Relaxed structures from a DFT study of interstitial Cr in Ge4SeS3 (P-1)

They can include metastable forms and reference structures, such as a clean host or a free molecule. Learned potentials proposed many of the starting structures, and made any amorphous part.

A periodic cell (CrGe32S24Se8, net moment 4 μB), relaxed in HSE06:
65
Lattice="2.3529 -11.3034 -0.0003 -11.5463 -0.0593 -0.0006 -3.515 2.8268 -10.6645" pbc="T T T"
Ge -1.113 -7.35 -9.538
Ge -6.891 -7.399 -9.44
Ge -10.289 -4.633 -9.353
Ge -4.575 -4.575 -9.402
Ge -8.005 -1.793 -9.415
Ge -2.241 -1.819 -9.43
Ge -11.395 1.017 -9.381
Ge -5.688 1.056 -9.406
S -3.496 -7.81 -9.15
S -12.693 -5.034 -9.058
S -10.384 -2.219 -9.064
S -13.783 0.553 -9.144
S -8.039 0.622 -9.069
S -9.227 -7.867 -9.044
S -6.952 -4.985 -9.045
S -4.618 -2.191 -9.03
Se -0.559 -7.844 -7.018
S -9.79 -5.016 -6.986
S -3.993 -5.019 -7.023
S -10.896 0.611 -7.017
S -5.032 0.665 -7.008
Se -6.371 -7.807 -6.929
Ge -3.968 -7.332 -6.897
Se -7.53 -2.122 -6.906
Se -1.75 -2.148 -6.928
Ge -2.585 0.9 -6.81
Ge -7.415 -4.653 -6.668
Ge -1.591 -4.671 -6.689
Ge -10.77 -1.795 -6.693
Ge -8.52 0.944 -6.684
Ge -9.618 -7.403 -6.645
Ge -5.014 -1.759 -6.619
Cr -2.448 -8.661 -5.336
Ge -4.536 -9.485 -4.003
Ge -11.093 -3.891 -3.955
Ge -8.835 -1.122 -3.953
Ge -10.009 -9.495 -3.948
Ge -7.745 -6.807 -3.913
Ge -2.054 -6.442 -3.944
Ge -5.28 -3.83 -3.94
Ge -3.151 -1 -3.92
S -1.148 -9.656 -3.754
Se -11.027 -6.416 -3.761
Se -12.154 -0.73 -3.796
Se -6.348 -0.677 -3.752
Se -5.224 -6.367 -3.736
S -2.913 -3.589 -3.661
S -8.719 -3.528 -3.65
S -7.509 -9.173 -3.619
S -4.595 -9.166 -1.658
S -2.336 -6.383 -1.599
S -8.12 -6.337 -1.577
S -5.797 -3.527 -1.595
S -0.034 -3.496 -1.606
S -9.261 -0.703 -1.604
S 1.229 -9.148 -1.537
S -3.439 -0.783 -1.522
Ge -1.2 -9.601 -1.415
Ge -7.009 -9.584 -1.317
Ge -10.491 -6.8 -1.276
Ge -4.706 -6.776 -1.269
Ge -8.194 -3.916 -1.318
Ge -2.437 -3.926 -1.344
Ge -11.645 -1.127 -1.334
Ge -5.825 -1.115 -1.266

A periodic cell (CrGe32S24Se8, charge -1, net moment 3 μB), relaxed in HSE06:
65
Lattice="2.3529 -11.3034 -0.0003 -11.5463 -0.0593 -0.0006 -3.515 2.8268 -10.6645" pbc="T T T"
Cr -8.743 -5.968 -10.603
Ge -8.301 -1.683 -10.281
Ge -1.049 -7.465 -9.444
Ge -4.571 -4.564 -9.402
Ge -2.306 -1.739 -9.432
Ge -11.486 0.966 -9.405
Ge -5.856 1.149 -9.351
Ge -6.534 -7.704 -9.218
Ge -10.383 -4.622 -9.194
S -10.492 -2.316 -9.245
S -3.474 -7.732 -9.069
S -12.66 -5.099 -9.068
S -4.656 -2.146 -9.088
S -13.87 0.621 -9.057
S -9.062 -7.887 -9.033
S -6.911 -5.078 -9.02
S -8.198 0.99 -8.991
S -3.972 -4.977 -7.005
Se -7.57 -2.091 -7.033
Se -1.723 -2.119 -6.959
S -10.938 0.604 -7.041
S -5.217 0.7 -7.013
Se -0.52 -7.765 -6.886
S -9.794 -4.988 -6.935
Ge -10.735 -1.781 -6.814
Se -6.302 -7.736 -6.718
Ge -3.77 -7.362 -6.7
Ge -1.632 -4.625 -6.678
Ge -7.398 -4.528 -6.678
Ge -5.123 -1.722 -6.718
Ge -8.542 0.983 -6.671
Ge -2.835 1.007 -6.681
Ge -9.58 -7.399 -6.647
Ge -4.043 -9.592 -3.988
Ge -1.899 -6.78 -3.973
Ge -8.802 -1.177 -3.983
Ge -9.857 -9.52 -3.944
Ge -7.645 -6.835 -3.855
Ge -11.099 -3.882 -3.939
Ge -5.321 -3.933 -3.914
Ge -3.117 -1.061 -3.892
S -1.649 -9.163 -3.768
Se -6.279 -0.88 -3.805
Se -10.954 -6.397 -3.721
Se -12.124 -0.754 -3.73
S -8.731 -3.568 -3.618
S -2.975 -3.495 -3.639
S -7.481 -9.208 -3.506
Se -5.142 -6.448 -3.523
S -4 -9.706 -1.623
S 1.144 -9.125 -1.648
S -2.304 -6.354 -1.557
S -5.881 -3.53 -1.579
S -0.049 -3.482 -1.586
S -9.211 -0.75 -1.578
S -3.533 -0.576 -1.553
S -8.116 -6.391 -1.537
Ge -1.342 -9.449 -1.357
Ge -8.247 -3.979 -1.271
Ge -2.396 -3.951 -1.326
Ge -11.569 -1.094 -1.254
Ge -5.962 -0.798 -1.272
Ge -7.33 -9.706 -1.178
Ge 1.06 -6.773 -1.245
Ge -4.668 -6.63 -1.103

A periodic cell (CrGe32S24Se8, charge -2, net moment 2 μB), relaxed in HSE06:
65
Lattice="2.3529 -11.3034 -0.0003 -11.5463 -0.0593 -0.0006 -3.515 2.8268 -10.6645" pbc="T T T"
Cr -8.775 -5.991 -10.615
Ge -8.316 -1.689 -10.319
Ge -12.558 -7.538 -9.398
Ge -4.563 -4.581 -9.368
Ge -2.288 -1.744 -9.42
Ge -11.44 0.996 -9.406
Ge -5.85 1.158 -9.354
Ge -6.498 -7.685 -9.241
Ge -10.383 -4.646 -9.187
S -10.492 -2.331 -9.245
S -4.642 -2.16 -9.081
S -13.843 0.627 -9.057
S -9.013 -7.888 -9.034
S -3.453 -7.733 -9.031
S -12.66 -5.11 -9.045
S -6.921 -5.078 -9.031
S -8.182 0.992 -8.972
S -3.972 -4.987 -6.973
Se -7.57 -2.099 -7.036
S -10.933 0.61 -7.032
S -5.185 0.686 -7.024
Se -0.527 -7.763 -6.872
S -9.793 -5.006 -6.918
Se -1.715 -2.127 -6.945
Ge -10.721 -1.776 -6.82
Se -6.329 -7.721 -6.707
Ge -3.755 -7.384 -6.668
Ge -1.621 -4.644 -6.654
Ge -7.395 -4.54 -6.685
Ge -5.125 -1.73 -6.714
Ge -2.799 1.002 -6.696
Ge -9.563 -7.418 -6.592
Ge -8.541 1.018 -6.647
Ge -4.059 -9.605 -4.022
Ge -9.865 -9.484 -3.972
Ge -1.933 -6.755 -3.989
Ge -11.105 -3.864 -3.956
Ge -8.796 -1.183 -3.98
Ge -7.658 -6.815 -3.895
Ge -5.344 -3.946 -3.908
Ge -3.12 -1.041 -3.877
S -1.666 -9.146 -3.788
Se -6.274 -0.887 -3.826
Se -10.974 -6.381 -3.734
Se -12.119 -0.729 -3.727
S -7.501 -9.192 -3.556
S -8.729 -3.58 -3.622
S -2.995 -3.479 -3.63
Se -5.135 -6.467 -3.531
S 1.126 -9.103 -1.665
S -4.022 -9.719 -1.636
S -2.315 -6.359 -1.56
S -5.906 -3.542 -1.585
S -0.056 -3.485 -1.6
S -9.18 -0.772 -1.581
S -8.145 -6.4 -1.531
S -3.522 -0.554 -1.547
Ge -1.346 -9.429 -1.383
Ge -8.271 -3.997 -1.265
Ge -2.394 -3.957 -1.329
Ge -11.548 -1.073 -1.259
Ge -5.972 -0.751 -1.256
Ge -7.378 -9.73 -1.193
Ge 1.038 -6.758 -1.245
Ge -4.684 -6.653 -1.109

A periodic cell (CrGe32S24Se8, charge +4, net moment 2 μB), relaxed in HSE06:
65
Lattice="2.3529 -11.3034 -0.0003 -11.5463 -0.0593 -0.0006 -3.515 2.8268 -10.6645" pbc="T T T"
Ge -10.768 -4.826 -10.367
Ge -8.332 -1.3 -10.094
Ge -1.048 -7.569 -9.398
Ge -2.249 -1.721 -9.402
Ge -5.646 0.988 -9.352
Ge -6.823 -7.535 -9.337
S -12.74 -5.184 -9.274
Ge -4.423 -4.621 -9.349
Ge -11.511 1.042 -9.322
S -10.423 -2.092 -9.203
S -8.09 0.776 -9.153
S -3.408 -7.925 -9.092
S -9.205 -7.846 -9.093
Cr -8.746 -3.771 -9.117
S -4.579 -2.234 -9.087
S -13.888 0.626 -9.031
S -6.8 -5.13 -8.875
S -9.633 -4.91 -7.186
Se -7.565 -2.286 -7.241
S -3.82 -5.076 -7.032
Se -1.728 -2.137 -6.956
S -5.192 0.574 -7.011
S -10.965 0.664 -6.994
Se -0.552 -7.754 -6.908
Se -6.282 -7.862 -6.849
Ge -9.575 -7.338 -6.784
Ge -1.451 -4.649 -6.778
Ge -5.079 -1.836 -6.769
Ge -10.766 -1.729 -6.753
Ge -3.733 -7.483 -6.733
Ge -8.59 0.905 -6.694
Ge -2.807 0.99 -6.667
Ge -7.402 -4.651 -6.454
Ge -4.037 -9.593 -4.075
Ge -9.931 -9.558 -3.974
Ge -1.847 -6.817 -4.027
Ge -3.094 -1.124 -3.955
Ge -7.61 -6.838 -3.934
Ge -11.125 -3.883 -3.884
Ge -5.234 -3.916 -3.883
Ge -8.886 -1.124 -3.874
S -1.711 -9.197 -3.668
Se -10.921 -6.406 -3.679
Se -12.126 -0.779 -3.742
Se -6.351 -0.813 -3.725
S -7.499 -9.204 -3.582
Se -5.126 -6.434 -3.536
S -8.762 -3.506 -3.48
S -2.91 -3.543 -3.538
S -4.537 -9.238 -1.581
S 1.164 -9.2 -1.618
S -2.24 -6.381 -1.553
S -3.463 -0.691 -1.597
S -8.15 -6.378 -1.505
S -0.092 -3.478 -1.513
S -5.866 -3.438 -1.477
S -9.302 -0.612 -1.466
Ge -6.855 -9.617 -1.396
Ge -1.198 -9.597 -1.285
Ge -4.479 -6.9 -1.197
Ge 0.968 -6.827 -1.193
Ge -2.398 -3.981 -1.244
Ge -0.217 -1.018 -1.233
Ge -5.833 -0.946 -1.228
Ge -8.279 -3.889 -1.099

A periodic cell (CrGe32S24Se8, charge -4), relaxed in HSE06:
65
Lattice="2.3529 -11.3034 -0.0003 -11.5463 -0.0593 -0.0006 -3.515 2.8268 -10.6645" pbc="T T T"
Cr -8.783 -5.95 -10.571
Ge -8.357 -1.742 -10.39
Ge -12.576 -7.481 -9.521
Ge -4.614 -4.644 -9.434
Ge -2.264 -1.751 -9.435
Ge -11.421 1.076 -9.435
Ge -5.863 1.182 -9.371
Ge -6.649 -7.551 -9.282
Ge -10.249 -4.712 -9.312
S -10.496 -2.347 -9.284
S -3.51 -7.706 -9.069
S -7.012 -5.161 -9.05
S -12.641 -5.089 -9.098
S -4.623 -2.183 -9.103
S -13.825 0.612 -9.071
S -9.041 -7.789 -9.025
S -8.146 0.913 -8.965
S -10.912 0.614 -7.065
S -3.976 -4.992 -7.017
Se -7.535 -2.164 -7.045
Se -1.69 -2.141 -6.965
S -5.182 0.684 -7.045
Se -0.503 -7.763 -6.877
S -9.774 -5.019 -6.887
Ge -10.688 -1.782 -6.89
Se -6.304 -7.754 -6.69
Ge -3.79 -7.385 -6.698
Ge -1.612 -4.672 -6.743
Ge -7.404 -4.611 -6.666
Ge -5.099 -1.744 -6.746
Ge -8.519 1.002 -6.67
Ge -2.806 1.026 -6.71
Ge -9.563 -7.394 -6.605
Ge -11.075 -3.888 -3.964
Ge -4.137 -9.555 -3.901
Ge -9.826 -9.479 -3.925
Ge -7.61 -6.86 -3.905
Ge -1.923 -6.727 -3.924
Ge -5.312 -4.012 -3.923
Ge -8.809 -1.171 -3.926
Ge -3.119 -1.051 -3.856
S -1.735 -9.125 -3.751
Se -6.283 -0.852 -3.798
Se -10.953 -6.4 -3.744
Se -12.11 -0.733 -3.719
S -8.715 -3.579 -3.647
S -2.977 -3.487 -3.611
Se -5.121 -6.492 -3.507
S -7.494 -9.184 -3.45
S 1.081 -9.089 -1.66
S -8.17 -6.354 -1.564
S -2.262 -6.342 -1.555
S -5.918 -3.539 -1.623
S -0.001 -3.471 -1.606
S -9.148 -0.804 -1.566
S -4.033 -9.709 -1.536
S -3.533 -0.537 -1.543
Ge -1.433 -9.407 -1.347
Ge 1.017 -6.75 -1.259
Ge -8.285 -3.968 -1.29
Ge -2.349 -3.981 -1.298
Ge -11.481 -1.064 -1.255
Ge -5.985 -0.737 -1.25
Ge -4.924 -6.779 -0.964
Ge -7.22 -9.577 -0.941

A periodic cell (CrGe32S24Se8, charge -4, net moment 2 μB), relaxed in HSE06:
65
Lattice="2.3529 -11.3034 -0.0003 -11.5463 -0.0593 -0.0006 -3.515 2.8268 -10.6645" pbc="T T T"
Ge -8.322 -1.679 -10.355
Ge -4.615 -4.549 -9.371
Ge -2.299 -1.76 -9.412
Ge -11.415 0.917 -9.377
Ge -5.766 1.179 -9.39
Ge -6.439 -7.875 -9.34
Ge -12.544 -7.503 -9.293
Ge -10.388 -4.68 -9.165
S -10.485 -2.368 -9.219
S -6.932 -4.917 -9.062
S -4.647 -2.123 -9.08
S -8.943 -7.959 -9.041
S -3.385 -7.737 -9.008
S -12.679 -5.103 -8.971
S -13.812 0.607 -9.025
S -8.157 1.073 -8.943
Se -7.624 -2.03 -7.003
S -10.889 0.567 -6.999
S -5.154 0.697 -7.031
Se -0.445 -7.789 -6.857
S -9.742 -5.052 -6.921
S -3.982 -4.989 -6.946
Se -1.72 -2.136 -6.909
Ge -10.683 -1.831 -6.789
Se -6.33 -7.677 -6.663
Ge -7.328 -4.508 -6.743
Ge -5.165 -1.721 -6.679
Ge -2.769 0.969 -6.673
Ge -9.426 -7.45 -6.631
Ge -3.788 -7.363 -6.607
Ge -1.641 -4.637 -6.58
Ge -8.509 1.065 -6.575
Ge -4.039 -9.656 -4.072
Ge -9.982 -9.461 -4.036
Ge -1.969 -6.777 -3.986
Ge -8.766 -1.204 -3.975
Ge -7.67 -6.794 -3.915
Ge -5.351 -3.965 -3.901
Ge -11.187 -3.835 -3.888
Ge -3.119 -1.062 -3.865
Se -6.221 -0.892 -3.884
S -1.67 -9.166 -3.82
Se -11.001 -6.376 -3.801
S -8.756 -3.603 -3.667
Se -12.113 -0.678 -3.708
S -7.611 -9.201 -3.643
S -2.992 -3.503 -3.617
Se -5.157 -6.48 -3.485
S -4.026 -9.7 -1.671
S 1.065 -9.006 -1.72
S -8.19 -6.379 -1.571
S -0.044 -3.61 -1.567
S -5.943 -3.535 -1.591
S -8.995 -0.896 -1.583
S -2.333 -6.44 -1.538
S -3.522 -0.547 -1.537
Ge -7.52 -9.916 -1.355
Ge -1.377 -9.427 -1.364
Ge 0.961 -6.635 -1.313
Ge -8.325 -3.967 -1.313
Ge -2.324 -4.018 -1.312
Ge -5.987 -0.691 -1.21
Ge -11.453 -0.596 -1.246
Ge -4.699 -6.678 -1.039
Cr -5.416 -8.889 -0.032

A periodic cell (CrGe32S24Se8, charge +1, net moment 5 μB), relaxed in HSE06 with forces of up to 0.12 eV/Å left:
65
Lattice="2.3529 -11.3034 -0.0003 -11.5463 -0.0593 -0.0006 -3.515 2.8268 -10.6645" pbc="T T T"
Cr -12.326 -2.937 -10.65
Ge -1.152 -7.363 -9.55
Ge -8.022 -1.742 -9.451
Ge -6.839 -7.432 -9.427
Ge -4.493 -4.61 -9.379
Ge -5.737 1.101 -9.386
Ge -11.454 0.967 -9.289
Ge -10.11 -4.769 -9.235
S -9.2 -7.944 -9.069
S -3.498 -7.785 -9.091
S -6.911 -4.99 -9.097
S -12.591 -4.913 -9.094
Ge -2.364 -1.622 -9.122
S -8.127 0.668 -9.083
S -10.366 -2.343 -9.019
S -4.617 -2.151 -9.027
S -13.897 0.634 -8.982
Se -0.606 -7.684 -6.997
S -3.953 -4.988 -7.002
S -10.91 0.563 -6.975
S -5.253 0.713 -7.011
Se -6.355 -7.787 -6.92
S -9.669 -5.137 -6.933
Se -7.533 -2.154 -6.936
Se -1.776 -2.072 -6.777
Ge -9.609 -7.555 -6.703
Ge -3.824 -7.387 -6.694
Ge -7.283 -4.697 -6.732
Ge -1.618 -4.614 -6.685
Ge -8.529 0.983 -6.706
Ge -10.786 -1.81 -6.636
Ge -5.068 -1.673 -6.636
Ge -2.92 1.129 -6.601
Ge -7.604 -6.908 -4.011
Ge -1.912 -6.717 -3.983
Ge -11.115 -3.991 -3.995
Ge -5.391 -3.801 -3.979
Ge -8.808 -1.246 -3.974
Ge -9.859 -9.61 -3.918
Ge -4.187 -9.423 -3.919
Ge -3.073 -1.043 -3.879
Se -5.118 -6.329 -3.843
S -8.679 -3.701 -3.79
Se -6.336 -0.673 -3.758
S -7.453 -9.34 -3.732
Se -10.919 -6.483 -3.714
Se -12.068 -0.818 -3.654
S -1.8 -9.109 -3.646
S -3.032 -3.443 -3.638
S 1.153 -9.155 -1.556
S -4.672 -9.039 -1.566
S -7.545 -6.879 -1.575
S -2.329 -6.265 -1.648
S -0.082 -3.608 -1.634
S -5.96 -3.398 -1.59
Ge -8.321 -3.604 -1.492
S -9.032 -1.32 -1.521
S -3.499 -0.631 -1.542
Ge -1.219 -9.504 -1.296
Ge -7.087 -9.226 -1.335
Ge 0.669 -6.793 -1.25
Ge -4.749 -6.629 -1.326
Ge -2.471 -3.906 -1.331
Ge -5.872 -0.995 -1.265
Ge -11.466 -1.319 -1.214

A periodic cell (CrGe32S24Se8, charge +3, net moment 3 μB), relaxed in DD-RSH-CAM:
65
Lattice="2.3529 -11.3034 -0.0003 -11.5463 -0.0593 -0.0006 -3.515 2.8268 -10.6645" pbc="T T T"
Cr -5.406 -8.568 -10.376
Ge -1.138 -7.354 -9.5
Ge -8.12 -1.78 -9.526
Ge -2.269 -1.771 -9.452
Ge -10.357 -4.63 -9.354
Ge -11.437 1.029 -9.354
Ge -4.565 -4.672 -9.331
Ge -5.515 0.867 -9.214
S -12.765 -5.033 -9.062
S -10.458 -2.195 -9.086
S -4.628 -2.242 -9.111
S -13.825 0.586 -9.084
S -3.523 -7.995 -8.966
S -9.32 -7.821 -8.987
Ge -7.093 -7.254 -9.04
S -7.019 -4.954 -8.978
S -7.987 0.73 -9.023
Se -0.69 -7.81 -6.965
S -9.888 -4.981 -6.961
S -4.035 -5.032 -6.977
Se -7.567 -2.055 -6.993
S -10.932 0.606 -7.007
Se -1.722 -2.18 -6.902
S -5.082 0.543 -6.91
Ge -5.023 -1.871 -6.751
Se -6.503 -7.72 -6.708
Ge -1.635 -4.742 -6.671
Ge -10.718 -1.798 -6.697
Ge -2.717 0.988 -6.72
Ge -9.771 -7.375 -6.58
Ge -7.542 -4.562 -6.577
Ge -8.618 1.032 -6.606
Ge -3.97 -7.381 -6.537
Ge -2.78 -1.369 -4.489
Ge -9.9 -9.573 -3.987
Ge -11.088 -3.895 -3.976
Ge -5.229 -3.909 -4.027
Ge -8.866 -1.12 -3.953
Ge -4.174 -9.497 -3.877
Ge -7.754 -6.73 -3.883
Ge -1.934 -6.73 -3.895
Se -11.969 -0.799 -3.79
Se -6.307 -0.737 -3.765
Se -10.968 -6.433 -3.733
Se -5.208 -6.404 -3.687
S -2.831 -3.678 -3.741
S -8.709 -3.512 -3.679
S -1.769 -9.182 -3.633
S -7.577 -9.135 -3.6
S -3.253 -0.857 -1.725
S 1.114 -9.158 -1.575
S -5.774 -3.534 -1.609
S 0.033 -3.532 -1.585
S -9.207 -0.697 -1.592
Ge -1.121 -9.714 -1.504
S -4.651 -9.173 -1.548
S -2.292 -6.376 -1.541
S -8.133 -6.313 -1.528
Ge -5.695 -1.235 -1.493
Ge -7.019 -9.593 -1.271
Ge -8.235 -3.889 -1.319
Ge -2.363 -3.916 -1.331
Ge -11.594 -1.178 -1.262
Ge -4.669 -6.771 -1.211
Ge 1.036 -6.683 -1.229

A periodic cell (CrGe32S24Se8, charge +2, net moment 4 μB), relaxed in DD-RSH-CAM:
65
Lattice="2.3529 -11.3034 -0.0003 -11.5463 -0.0593 -0.0006 -3.515 2.8268 -10.6645" pbc="T T T"
Ge -10.43 -4.116 -10.16
Ge -1.507 -7.424 -10.145
Ge -7.949 -1.772 -9.381
Ge -2.281 -1.71 -9.369
Ge -6.792 -7.425 -9.339
Ge -4.554 -4.595 -9.312
Ge -11.447 0.965 -9.311
Ge -5.649 0.967 -9.326
S -3.564 -7.912 -9.156
S -10.382 -2.016 -9.178
S -12.768 -4.967 -9.149
S -13.839 0.642 -9.056
S -6.928 -5.027 -9.033
S -4.646 -2.172 -9.032
S -8.021 0.61 -9.043
Cr -10.879 -6.426 -8.844
S -9.075 -7.975 -8.75
S -4.008 -5.009 -6.981
S -10.866 0.523 -6.964
S -5.128 0.667 -6.971
Se -6.245 -7.835 -6.868
Se -0.507 -7.724 -6.882
S -9.736 -5.14 -6.896
Se -7.55 -2.182 -6.881
Se -1.762 -2.087 -6.897
Ge -3.739 -7.395 -6.706
Ge -7.392 -4.732 -6.661
Ge -1.636 -4.614 -6.744
Ge -10.774 -1.872 -6.707
Ge -5.022 -1.744 -6.658
Ge -8.489 0.917 -6.673
Ge -2.738 1.048 -6.692
Ge -9.653 -7.4 -6.192
Ge -9.838 -9.629 -3.951
Ge -4.054 -9.56 -3.995
Ge -7.547 -6.852 -3.995
Ge -5.283 -3.87 -3.957
Ge -8.777 -1.197 -4.01
Ge -3.074 -1.115 -3.959
Ge -1.849 -6.787 -3.946
Ge -11.023 -3.948 -3.946
Se -5.089 -6.428 -3.682
Se -12.067 -0.821 -3.728
Se -6.287 -0.775 -3.716
S -7.478 -9.234 -3.637
S -1.702 -9.179 -3.619
Se -10.887 -6.47 -3.568
S -8.654 -3.585 -3.617
S -2.914 -3.507 -3.632
S -4.548 -9.233 -1.586
S -5.748 -3.54 -1.584
S -9.189 -0.75 -1.592
S -3.437 -0.693 -1.58
S 1.144 -9.162 -1.496
S -8.068 -6.291 -1.504
S -2.28 -6.328 -1.545
S 0.003 -3.506 -1.547
Ge -6.898 -9.668 -1.353
Ge -1.319 -9.612 -1.257
Ge -2.422 -3.885 -1.274
Ge -8.136 -3.781 -1.257
Ge -11.541 -1.199 -1.292
Ge -4.589 -6.834 -1.239
Ge -5.79 -1.139 -1.198
Ge 1.097 -6.718 -1.019

A periodic cell (CrGe32S24Se8, charge +1, net moment 5 μB), relaxed in DD-RSH-CAM:
65
Lattice="2.3529 -11.3034 -0.0003 -11.5463 -0.0593 -0.0006 -3.515 2.8268 -10.6645" pbc="T T T"
Ge -5.856 1.169 -9.744
Ge -1.115 -7.373 -9.468
Ge -13.729 -1.878 -9.489
Ge -8.049 -1.775 -9.467
Ge -6.906 -7.392 -9.435
Ge -4.517 -4.666 -9.409
Ge -10.304 -4.641 -9.401
Ge -11.401 1.021 -9.432
S -13.768 0.562 -9.26
S -3.508 -7.766 -9.163
S -4.58 -2.255 -9.243
S -8.171 0.657 -9.179
S -9.26 -7.866 -9.107
S -12.696 -5.026 -9.115
S -6.924 -4.984 -9.1
S -10.414 -2.222 -9.126
S -5.075 0.591 -7.351
S -9.775 -5.031 -7.051
S -10.93 0.605 -7.065
Se -6.398 -7.769 -6.954
Se -0.621 -7.779 -6.981
S -3.995 -5.014 -7.046
Se -7.526 -2.094 -6.975
Se -1.763 -2.114 -6.962
Ge -4.986 -1.797 -6.918
Ge -2.686 1.011 -6.938
Ge -3.877 -7.416 -6.768
Ge -10.78 -1.794 -6.764
Ge -8.569 1.004 -6.781
Ge -9.645 -7.43 -6.743
Ge -7.407 -4.636 -6.738
Ge -1.623 -4.65 -6.748
Cr -4.536 0.316 -5.011
Ge -9.962 -9.559 -3.957
Ge -7.73 -6.751 -3.999
Ge -1.941 -6.707 -3.997
Ge -11.058 -3.926 -4.016
Ge -5.304 -3.814 -3.976
Ge -8.909 -1.135 -3.99
Ge -4.359 -9.395 -3.797
Se -10.955 -6.46 -3.782
Se -5.199 -6.354 -3.777
Ge -2.891 -1.25 -3.806
S -7.598 -9.156 -3.667
S -8.694 -3.524 -3.689
Se -12.043 -0.808 -3.692
S -2.886 -3.559 -3.626
Se -6.45 -0.665 -3.565
S -1.925 -9.069 -3.495
S 1.145 -9.145 -1.59
S -8.091 -6.341 -1.625
S -2.324 -6.34 -1.614
S -5.777 -3.55 -1.605
S 0.049 -3.561 -1.626
S -9.245 -0.675 -1.61
S -4.753 -9.085 -1.482
S -3.428 -0.704 -1.497
Ge -7.132 -9.553 -1.287
Ge -10.461 -6.775 -1.275
Ge -4.734 -6.659 -1.256
Ge -2.322 -3.966 -1.254
Ge -8.18 -3.927 -1.329
Ge -11.542 -1.214 -1.184
Ge -1.197 -9.56 -1.143
Ge -5.816 -1.173 -1.08

A periodic cell (CrGe32S24Se8, net moment 4 μB), relaxed in DD-RSH-CAM:
65
Lattice="2.3529 -11.3034 -0.0003 -11.5463 -0.0593 -0.0006 -3.515 2.8268 -10.6645" pbc="T T T"
Ge -1.113 -7.356 -9.553
Ge -6.9 -7.395 -9.464
Ge -10.29 -4.632 -9.358
Ge -4.578 -4.567 -9.425
Ge -8.01 -1.795 -9.425
Ge -2.238 -1.825 -9.447
Ge -11.388 1.014 -9.395
Ge -5.681 1.05 -9.429
S -3.506 -7.806 -9.173
S -13.775 0.548 -9.159
S -9.233 -7.868 -9.06
S -12.695 -5.036 -9.067
S -6.959 -4.979 -9.056
S -10.39 -2.217 -9.068
S -4.62 -2.185 -9.052
S -8.035 0.622 -9.076
Se -0.561 -7.845 -7.023
S -9.796 -5.021 -6.987
S -4.01 -5.013 -7.038
S -10.892 0.609 -7.021
S -5.033 0.646 -7.028
Se -6.383 -7.796 -6.947
Ge -3.977 -7.325 -6.921
Se -7.529 -2.115 -6.909
Se -1.752 -2.144 -6.931
Ge -2.584 0.888 -6.829
Ge -9.619 -7.412 -6.652
Ge -7.419 -4.654 -6.671
Ge -1.599 -4.673 -6.697
Ge -10.766 -1.798 -6.687
Ge -8.517 0.948 -6.692
Ge -5.002 -1.766 -6.632
Cr -2.466 -8.637 -5.31
Ge -10.005 -9.493 -3.956
Ge -4.578 -9.5 -3.959
Ge -11.089 -3.883 -3.952
Ge -8.851 -1.121 -3.956
Ge -7.741 -6.803 -3.913
Ge -2.052 -6.375 -3.902
Ge -5.276 -3.831 -3.934
Ge -3.163 -0.998 -3.934
S -1.107 -9.683 -3.759
Se -12.158 -0.737 -3.796
Se -11.017 -6.41 -3.746
Se -5.214 -6.372 -3.732
S -2.904 -3.609 -3.653
Se -6.362 -0.686 -3.737
S -7.475 -9.171 -3.616
S -8.713 -3.525 -3.645
S -4.604 -9.167 -1.624
S -2.335 -6.371 -1.562
S -8.111 -6.345 -1.568
S -5.791 -3.528 -1.582
S -0.031 -3.497 -1.593
S -9.258 -0.707 -1.595
S 1.247 -9.154 -1.534
S -3.432 -0.795 -1.525
Ge -1.189 -9.609 -1.413
Ge -7.025 -9.588 -1.291
Ge -10.484 -6.807 -1.257
Ge -8.191 -3.921 -1.307
Ge -2.436 -3.911 -1.317
Ge -11.643 -1.127 -1.328
Ge -4.72 -6.761 -1.249
Ge -5.82 -1.115 -1.247

A periodic cell (CrGe32S24Se8, charge -1, net moment 3 μB), relaxed in DD-RSH-CAM:
65
Lattice="2.3529 -11.3034 -0.0003 -11.5463 -0.0593 -0.0006 -3.515 2.8268 -10.6645" pbc="T T T"
Cr -8.774 -5.958 -10.611
Ge -8.291 -1.662 -10.302
Ge -1.054 -7.448 -9.428
Ge -4.573 -4.569 -9.37
Ge -2.311 -1.739 -9.435
Ge -11.481 0.971 -9.396
Ge -5.852 1.143 -9.357
Ge -6.521 -7.724 -9.215
Ge -10.403 -4.603 -9.167
S -10.5 -2.297 -9.232
S -3.458 -7.733 -9.06
S -4.663 -2.145 -9.082
S -13.873 0.623 -9.057
S -9.059 -7.896 -9.015
S -12.682 -5.079 -9.039
S -6.887 -5.062 -8.983
S -8.202 1.009 -8.984
S -3.972 -4.974 -6.971
Se -7.576 -2.078 -7.015
S -10.937 0.595 -7.025
S -5.222 0.704 -7.007
Se -0.522 -7.756 -6.896
S -9.797 -4.989 -6.912
Se -1.733 -2.107 -6.946
Ge -10.734 -1.786 -6.801
Se -6.294 -7.731 -6.709
Ge -3.76 -7.361 -6.673
Ge -7.39 -4.52 -6.655
Ge -5.124 -1.717 -6.709
Ge -8.544 0.98 -6.651
Ge -2.836 1.008 -6.678
Ge -9.575 -7.403 -6.625
Ge -1.635 -4.613 -6.644
Ge -4.024 -9.602 -3.998
Ge -9.889 -9.52 -3.97
Ge -1.886 -6.781 -3.988
Ge -8.8 -1.192 -4.015
Ge -7.653 -6.819 -3.871
Ge -11.105 -3.878 -3.948
Ge -5.332 -3.916 -3.942
Ge -3.119 -1.058 -3.901
S -1.629 -9.165 -3.771
Se -6.271 -0.897 -3.808
Se -10.94 -6.398 -3.723
Se -12.126 -0.753 -3.733
S -7.493 -9.217 -3.578
Se -5.137 -6.436 -3.554
S -8.733 -3.578 -3.623
S -2.982 -3.491 -3.649
S -3.989 -9.723 -1.629
S 1.162 -9.136 -1.644
S -2.283 -6.364 -1.566
S -5.88 -3.523 -1.592
S -0.061 -3.493 -1.585
S -9.213 -0.767 -1.6
S -3.524 -0.592 -1.551
S -8.101 -6.396 -1.536
Ge -1.344 -9.461 -1.351
Ge -7.383 -9.743 -1.263
Ge -8.24 -3.981 -1.265
Ge -2.404 -3.972 -1.338
Ge -11.575 -1.097 -1.253
Ge -5.961 -0.801 -1.266
Ge 1.071 -6.777 -1.24
Ge -4.643 -6.615 -1.139
